## amorphous InGaZnO4 (cooled at 3 K/ps), O atom (bonded to 1 In, 1 Ga and 2 Zn; 3.61 Å from the defect) at an O vacancy holding one H (charge +1; as H on metal; the missing O was bonded to 1 In, 1 Ga and 2 Zn; nearest metals Zn at 1.7 Å, Zn at 1.8 Å, Ga at 2.1 Å, In at 3.0 Å and Zn at 3.2 Å)
LAK on r2SCAN geometries results
remark: such values missed their lab check; a learned potential made the glass; includes a lasting rearrangement of the glass
NQCC C_Q for ¹⁷O: -3.96 MHz

## amorphous In-Ga-Zn-O (In:Ga:Zn = 1:3:6), O atom (bonded to 2 Ga and 1 Zn; 3.08 Å from the defect) at an O vacancy holding one H (charge +1; as H on metal; the missing O was bonded to 1 Ga and 3 Zn; nearest metals Ga at 1.7 Å, Zn at 2.1 Å, Zn at 2.4 Å, Zn at 2.8 Å and Zn at 3.3 Å)
HSE06 on r2SCAN geometries results
remark: such values missed their lab check; a learned potential made the glass
NQCC C_Q for ¹⁷O: 5.55 MHz

## amorphous In-Ga oxide (In:Ga = 3:1), O atom (bonded to 4 In at 2.10 to 2.45 Å), defect-free, quenched sample 2
LAK on r2SCAN geometries results
remark: such values missed their lab check; a learned potential made the glass
NQCC C_Q for ¹⁷O: 4.07 MHz

## amorphous In-Ga-Zn-O (In:Ga:Zn = 1:3:2), O atom (bonded to 3 Ga; 2.92 Å from the defect) at an O vacancy holding one H (charge +1; as H on metal; the missing O was bonded to 1 In and 2 Ga; nearest metals Ga at 1.8 Å, In at 2.1 Å, Ga at 2.8 Å, Ga at 3.2 Å and Ga at 3.2 Å)
r2SCAN results
remark: such values missed their lab check; a learned potential made the glass
NQCC C_Q for ¹⁷O: 5.11 MHz
EFG asymmetry parameter η: 0.30